{"compound": "α-Fe2O3", "space_group": "R-3c", "method": "r2SCANh", "bulk modulus B_0 [GPa]": 223, "expt.": "bulk modulus 206.6 GPa (adiabatic)"}